DFT results

* KMgScN2 (P-4m2): PBE+rVV10L cell volume per atom 19.3 Å³ per atom
* Al₄Ga₄N₇P (Cm, no. 8): SCAN calculated minimum direct energy gap 0.166 eV
* Co₃PtSi₄ (R3, no. 146), uniaxial [0001] strain of +1%: LAK mean density of states in a window of roughly ±0.2 eV centred on E_F 0.432 states/eV per atom
* NbS₂Te₂W (P3m1, no. 156), uniaxial [11̄00] strain of +0.8%: DFT-PBEsol calculated band-gap energy 0.00 eV